DFT results

We ran r2SCAN+SOC on B_C (next to 3 Nb and 3 W) in Ta3Nb3W2C4 [P3m1, no. 156] (1 in 16) (remark: doubtful: it includes the strain energy of another functional's geometry) and found that its substitution energy is 0.10 eV.
We ran HISS on the (100) facet of RuNi4Al5 [C2/m, no. 12] (5.9 Å film) and found that its density of states within about 0.2 eV of the Fermi level is 0.281 states/eV per atom.
We ran DFT-r2SCAN on C_i[0] in Y7Pt3 [P63mc, no. 186] (40-atom cell, Pt-rich) and found that its formation energy is -0.72 eV.
When Hf4C3S [R-3m, no. 166] is calculated with DFT-PBEsol, the density of states within about 0.4 eV of the Fermi level is 0.309 states/eV per atom.
When the (001) facet of Ra2PdO3 [Immm, no. 71] (20.2 Å film) is calculated with HSE12s, the calculated smallest direct gap is 2.430 eV.
When a neutral Al interstitial in NbPd5Al [P4/mmm] (28-atom cell) is calculated with SG4, the density of states within about 0.4 eV of the Fermi level is 0.628 states/eV per atom.
When v_Mo[0] (next to 12 Fe and 4 Mo) in Mo3RuFe8 [P3m1, no. 156] (36-atom cell, from the pure elements) is calculated with PET-OMat-S (machine-learned potential), the formation energy is 3.21 eV.
When MgCd7Si4 [P-43m, no. 215] is calculated with MS-PBEl, the calculated band gap is 0.00 eV.
When the (100) facet of Cu8Ge [I4/mmm, no. 139] (7.6 Å film) is calculated with DFT-HSE06 (remark: doubtful: it includes the strain energy of another functional's geometry), the surface energy is 1.40 J/m2.
We ran DFT-PBEsol on KBaSb [P63/mmc, no. 194] and found that its bulk modulus is 25 GPa.
We ran DFT-r2SCAN on the (101) facet of Y5Sc4Rh4 [I4/m, no. 87] (3.9 Å film) and found that its work function is 2.95 eV.
When the (100) surface of Ir8Co [I4/mmm] (8.0 Å film) is calculated with DFT (LDA), the net magnetic moment is 0.11 μB/atom.
When MoP [P3m1] is calculated with optPBE-vdW, the density of states within about 0.4 eV of the Fermi level is 0.433 states/eV per atom.
When Ru_P[0] in SrRu2P2 [I4/mmm, no. 139] (25-atom cell) is calculated with DFT-r2SCAN, the density of states within about 0.4 eV of the Fermi level is 0.599 states/eV per atom.
When Cd3ZnS4 [Cc] is calculated with r2SCAN+D3(BJ)-ATM, the calculated widest gap near the Fermi level is 1.688 eV and the calculated gap between filled and empty levels is 1.688 eV.
We ran DFT-HSE06 on the (001) facet of LiBa2AlS4 [P21/m, no. 11] (15.6 Å film) and found that its ionization energy is 4.75 eV.
We ran optB88-vdW on the (110) facet of PdAl [P213, no. 198] (3.4 Å film) and found that its calculated band gap is 0.00 eV.
When the (010) surface of Hg2Zn3S4Se [Cm] (3.9 Å film) is calculated with r2SCAN+D4, the electron affinity is 3.76 eV.
When the (100) surface of TaAlB [Cmcm] (9.9 Å film) is calculated with DFT-HSE06 (remark: doubtful: it includes the strain energy of another functional's geometry), the surface energy is 3.15 J/m2.
We ran DFT-r2SCAN on Pb2HgSnTe2Se2 [P2/m] and found that its density of states within about 0.4 eV of the Fermi level is 0.234 states/eV per atom.
We ran HISS on the (110) surface of Ti3Ta2Ru4Co [P4mm] (4.3 Å film) (remark: doubtful: it includes the strain energy of another functional's geometry) and found that its surface energy is 2.57 J/m2.
We ran BLYP on Ti6CuRhPt4 [I4/mmm, no. 139] and found that its density of states within about 0.4 eV of the Fermi level is 1.089 states/eV per atom.
When v_Pt[0] (12-fold site) in CoPt4Ni3Si4 [Pm, no. 6] (24-atom cell, from the pure elements) is calculated with DFT-HSE06 (remark: doubtful: it includes the strain energy of another functional's geometry), the formation energy is 1.64 eV.
When v_Sn[0] in Rh5Sn [Cmmm, no. 65] (36-atom cell) is calculated with DFT-PBEsol, the density of states within about 0.4 eV of the Fermi level is 1.276 states/eV per atom.
We ran PET-OMat-S+D3(BJ) (machine-learned potential) on a neutral Se vacancy (site 3 of 3) in HfZrSSe3 [P2/m] (24-atom cell, from the pure elements) and found that its formation energy is 3.45 eV.
We ran N12 on Cu_Sn[0] in PdCuSn4 [Fmmm, no. 69] (24-atom cell, from the pure elements) (remark: doubtful: it includes the strain energy of another functional's geometry) and found that its formation energy is 0.66 eV.
We ran PET-MAD-S 1.6 (machine-learned potential) on TaNb4Se4 [I4/m] and found that its elastic Debye temperature is 321.5 K.
When Mn substituting for Cu in CuIn3As2Te2 [P-4m2] (1 in 4) is calculated with DFT (LDA) (remark: doubtful: the moment doesn't fit the electron count, so bands are partly filled on this k-mesh), the net spin moment of the cell is 4.75 μB and the largest spin moment on one atom is 4.576 μB.
We ran DFT-HSE06 on v_Mo[0] (next to 2 Mo, 2 Nb and 4 W) in NbW2Mo5 [I4/mmm, no. 139] (32-atom cell) and found that its density of states within about 0.4 eV of the Fermi level is 0.433 states/eV per atom.
We ran HISS on the (101) facet of Ti3RuZn2 [P4/mmm, no. 123] (8.8 Å film) and found that its work function is 3.78 eV.
We ran DFT-PBEsol on the (100) facet of NbSe4 [P4/mcc, no. 124] (5.9 Å film) and found that its surface energy is 0.18 J/m2.
When Bi_P (next to 3 Nb and 3 Ti) in TiNb3C2P2 [P3m1, no. 156] (1 in 8) is calculated with DFT-r2SCAN, the density of states within about 0.4 eV of the Fermi level is 0.290 states/eV per atom.